[GFN1-xTB (tight binding)] SiC (silicon carbide) (P3m1): energy relative to the P63mc structure = 2.55 meV/atom